Calculated properties

crystal, space group, theory, remark, In₂GaAlAs₄–In₂GaAlP₄ mixing energy (Cm endmembers as reference) [meV per atom]
ordered In₀.₅Ga₀.₂₅Al₀.₂₅As₀.₇₅P₀.₂₅, "Cm, No. 8", r2SCAN+D3(BJ), doubtful: it includes the strain energy of another functional's geometry, 5.035